Computed values

GGA-PBEsol predicts that CaCu2ZrS4 (space group Pc) (+2.4% biaxial strain in the (100) plane) has an energy relative to the unstrained structure of 8.956 meV/atom and an avg. in-plane stress (+ = tension) of 3.411 GPa.
MACE-MPA-0 (machine-learned potential) gives B1 N2 Sc1 (space group Cm, No. 8) ((100) biaxial strain, ε = +0.8%) a volume of 9.8 A^3/atom.
revPBE predicts that O3-NaCoO2 (space group R-3m) (at 10 GPa) (remark: doubtful) has a hole effective mass (harmonic mean over directions) of 3.727 m_0.
GGA-PBE gives C1 Si5 Sn2 (space group Cmm2, No. 35) a ρ_calc of 3.897 g/cm³, a mean nearest-neighbor separation of 2.224 angstrom, a lattice parameter along the a axis of 7.650 angstrom, a lattice parameter b of 7.817 angstrom, a lattice constant c of 5.556 angstrom and a ⟨d⟩ from the C site to its 4 NNs of 2.160 angstrom.
GGA-PBEsol gives As2 F12 K1 Rb1 (space group P-1, No. 2) ((001) biaxial strain, ε = -0.8%) a lattice parameter along the a axis of 4.960 angstrom, a lattice parameter b of 4.963 angstrom, a lattice constant c of 10.05 angstrom, a ρ_calc of 3.478 g/cm³, a mean nearest-neighbor separation of 1.900 angstrom and a minimum first-shell distance around As of 1.750 angstrom.
GGA-PBEsol predicts that Ga2 In4 P3 Sb3 (space group P3m1, No. 156) has a calculated Eg of 0.00 eV.
GGA-PBE gives a 2D sheet of P2 S6 Ti1 V1 (biaxial in-plane strain ε = -1.6%) (remark: doubtful) a net magnetization of 0.10 Bohr magnetons per atom.
r²SCAN predicts that Mn2 Pb1 Se1 Te2 (space group Imm2, No. 44) (constrained to the PbMg2SeTe2 lattice) has an average electron effective mass of 1.21 m_0.